{"compound": "K2SeSO8", "space_group": "P1, triclinic", "method": "DFT-PBEsol", "bulk modulus K [GPa]": 17}
{"compound": "PbFe2HfO6", "space_group": "Pmn21, orthorhombic", "method": "DFT-PBEsol", "remark": "not the ground state; doubtful", "lowest zone-center optical phonon frequency (negative if imaginary) [cm⁻¹]": -207.9}
{"compound": "CaNi2Zn3", "space_group": "P6/mmm, hexagonal", "system": "Fe substitutional on Ni, substitution level 1/12", "method": "DFT-r2SCAN", "spin polarization ratio near the Fermi energy [%]": -2.84, "total spin moment m_s of the cell [μB]": 1.704, "maximum site-projected spin moment [μB]": 2.611}
{"compound": "SnPt2S2Se4", "space_group": "Cm, monoclinic", "system": "neutral Sn on the Pt site (next to 6 Se), 36-site supercell", "method": "r²SCAN+D3(BJ)", "average nearest-neighbor outward relaxation at the defect site [Å]": 0.167, "largest host-atom relaxation distance [Å]": 0.224}
{"compound": "Mg2PdBi", "space_group": "P4/mmm, tetragonal", "system": "Li substitutional on Mg, substitution level 1/16", "method": "DFT-r2SCAN", "average DOS within approximately ±0.4 eV of the Fermi level [states/eV per atom]": 0.327}
{"compound": "LuVO4 (lutetium orthovanadate)", "space_group": "P2/c, monoclinic", "system": "(001)-oriented surface, thickness t = 5.1 Å", "method": "r²SCAN-L", "ionization potential (IP) [eV]": 7.4}
{"compound": "MgRh2Zn", "space_group": "P4/mmm", "system": "neutral Mg-on-Zn antisite, 32-atom cell", "method": "optB88-vdW", "average DOS within approximately ±0.4 eV of the Fermi level [states/eV per atom]": 0.792}
{"compound": "ZrCu3", "space_group": "P63/mmc, hexagonal", "method": "DFT-HSE06", "remark": "doubtful: it includes the strain energy of another functional's geometry", "enthalpy of formation [eV atom⁻¹]": 0.0}
{"compound": "SrCuGe", "space_group": "P4/nmm, tetragonal", "system": "neutral Ge self-interstitial, 24-site supercell", "method": "r²SCAN+SOC", "average DOS within approximately ±0.4 eV of the Fermi level [states/eV per atom]": 0.384}
{"compound": "LaRh6In5(010) slab", "space_group": "Cmmm, orthorhombic", "system": "thickness t = 6.8 Å", "method": "DFT-PBEsol", "remark": "doubtful", "average DOS within approximately ±0.2 eV of the Fermi level [states/eV per atom]": 0.616}
{"compound": "ordered Ba0.5Ca0.5Y2O4", "space_group": "F-43m, cubic", "method": "WC", "elastic-constant Debye temperature T_D [K]": 384.9}
{"compound": "Au5Cu4Al", "space_group": "P4/mmm", "system": "Cd substituting for Au (next to 2 Au and 8 Cu), 1 in 20", "method": "DFT-r2SCAN", "length of lattice vector a [Å]": 3.198, "c [Å]": 14.50, "mean dopant–neighbour distance over the 10 closest atoms [Å]": 2.744, "relative change in mean atomic volume [%]": 0.314}